Computed values

CsAs<sub>4</sub>O<sub>6</sub>Cl in P6/mmm, No. 191 / r2SCAN+rVV10 / density 4.16 g/cm³ / energy above competing phases -21 meV/atom / cohesive energy 4.11 eV/atom
TaSeS in Cm, No. 8 / r2SCAN / density 7.33 g/cm³ / energy above competing phases 0 meV/atom / cohesive energy 5.55 eV/atom / states at Fermi level 0.55 per eV per atom